According to HSE06 hybrid DFT, PdCs2Se2 (space group Pbam, no. 55) has a density of 5.328 g/cm³, a mean distance to the nearest neighbour of 2.979 Å, a lattice constant a of 7.704 Å, a lattice constant b of 11.20 Å, a lattice constant c of 3.830 Å and a mean distance from Se to its 2 nearest neighbours of 2.502 Å. According to r2SCAN meta-GGA, AlAg4CuCo2 (space group P4mm, no. 99) has a density of 9.090 g/cm³, a mean distance to the nearest neighbour of 2.635 Å, a lattice constant a of 2.830 Å, a lattice constant c of 14.59 Å, a mean distance from Cu to its 12 nearest neighbours of 2.741 Å and a mean distance from Ag to its 12 nearest neighbours of 2.796 Å. According to r2SCAN+rVV10, Cd2Sn4SeS5 (space group Amm2) has a density of 5.484 g/cm³, a mean distance to the nearest neighbour of 2.666 Å, a lattice constant a of 5.777 Å, a lattice constant b of 5.777 Å, a lattice constant c of 17.04 Å and a mean distance from S to its 6 nearest neighbours of 2.865 Å. According to DFT (PBEsol), Ru4CoIr4 (space group Imm2, no. 44) has a density of 17.06 g/cm³, a mean distance to the nearest neighbour of 2.640 Å, a lattice constant a of 3.762 Å, a lattice constant b of 7.978 Å, a lattice constant c of 7.991 Å and a mean distance from Co to its 12 nearest neighbours of 2.654 Å. According to DFT (PBEsol), Ni4Rh3PdAs2P2 (space group I4mm, no. 107) has a density of 9.563 g/cm³, a mean distance to the nearest neighbour of 2.285 Å, a lattice constant a of 4.996 Å, a lattice constant c of 11.99 Å, a mean distance from Rh to its nearest neighbour of 2.281 Å and a mean distance from Pd to its nearest neighbour of 2.375 Å. According to HSE06 hybrid DFT, Yb2H2BrCl (space group P4mm, no. 99) has a density of 6.664 g/cm³, a mean distance to the nearest neighbour of 2.534 Å, a mean distance from Cl to its 13 nearest neighbours of 3.312 Å and a mean distance from Br to its 13 nearest neighbours of 3.422 Å. According to DFT (PBEsol), Ga4Pt4La3 (space group Immm, no. 71) has a density of 10.79 g/cm³, a mean distance to the nearest neighbour of 2.702 Å, a lattice constant a of 4.019 Å, a lattice constant b of 4.333 Å, a lattice constant c of 26.08 Å and a mean distance from Pt to its 3 nearest neighbours of 2.524 Å. According to HSE06 hybrid DFT, K2Rb3AuO2Te (space group Pmm2) has a density of 3.903 g/cm³, a mean distance to the nearest neighbour of 2.620 Å, a lattice constant a of 5.577 Å, a lattice constant b of 5.687 Å, a lattice constant c of 9.271 Å and a mean distance from K to its 2 nearest neighbours of 2.718 Å. According to r2SCAN+D3(BJ), Br4ICl3 (space group Imm2, no. 44) has a density of 3.735 g/cm³, a mean distance to the nearest neighbour of 2.445 Å, a lattice constant a of 6.617 Å, a lattice constant b of 15.89 Å, a lattice constant c of 4.675 Å and a mean distance from Cl to its 2 nearest neighbours of 2.470 Å. According to r2SCAN meta-GGA, MoV3N4 (space group P-6m2, no. 187) has a density of 7.083 g/cm³, a mean distance to the nearest neighbour of 2.082 Å, a lattice constant a of 5.546 Å, a lattice constant c of 2.683 Å, a mean distance from Mo to its 6 nearest neighbours of 2.122 Å and a mean distance from V to its 6 nearest neighbours of 2.078 Å. At the r2SCAN meta-GGA level, Mo2AsP2 (space group Cm) shows a density of 6.693 g/cm³, a mean distance to the nearest neighbour of 2.360 Å, a lattice constant a of 17.72 Å, a lattice constant b of 3.354 Å, a lattice constant c of 5.813 Å and a β of the conventional cell of 109.1 °. At the r2SCAN meta-GGA level, GaCoMo4Se2S6 (space group R3m, no. 160) shows a density of 5.667 g/cm³, a mean distance to the nearest neighbour of 2.254 Å, a lattice constant a of 7.107 Å, a lattice constant c of 17.34 Å, a mean distance from S to its nearest neighbour of 2.202 Å and a mean distance from Se to its nearest neighbour of 2.330 Å.